First-principles data

## Nb2Pd3Ni3Li4O16 (Cm)
r2SCAN+U results
magnetic moment: 0.00 μB/atom